First-principles data

r2SCAN predicts that Ba1 Ca2 Si1 (I4/mcm) has a crystallographic density D_x of 2.97 g cm⁻³, a cohesive energy (E_coh) of 2.94 eV/atom and a DOS at the Fermi level of 0.305 per eV per atom.